Simulation summary

LAK run on Heusler ScCu2In (Fm-3m, no. 225), r2SCAN-optimized geometry finished: mean Fermi velocity v_F = 6.76 ×10⁵ m/s
PBEsol run on Li2Pt (P6/mmm, no. 191), r2SCAN-optimized geometry (remark: the lattice has imaginary phonons at 295 K in one or more functionals) finished: mean Fermi velocity v_F = 9.05 ×10⁵ m/s
PBEsol run on HfNi4As2 (P42/mnm, no. 136), r2SCAN-optimized geometry finished: mean Fermi velocity v_F = 2.71 ×10⁵ m/s
PBEsol run on Hf5CuPb3 (P63/mcm, no. 193), r2SCAN-optimized geometry finished: mean Fermi velocity v_F = 3.16 ×10⁵ m/s
HSE06 run on Nb3Bi (Pm-3n, no. 223), r2SCAN-optimized geometry finished: mean Fermi velocity v_F = 3.81 ×10⁵ m/s
PBEsol run on CaZn2Ge2 (I4/mmm, no. 139), r2SCAN-optimized geometry finished: mean Fermi velocity v_F = 7.51 ×10⁵ m/s
LAK run on LaZn2 (Imma), r2SCAN structure, axes a < c < b finished: mean Fermi velocity v_F = 4.01 ×10⁵ m/s
LAK run on Re2C (P63/mmc, no. 194), r2SCAN-optimized geometry finished: mean Fermi velocity v_F = 8.75 ×10⁵ m/s